First-principles data

Formula, Space group, Functional, ΔH_f [eV per atom]
AgBaCoH6, F-43m, DFT-r2SCAN, -0.21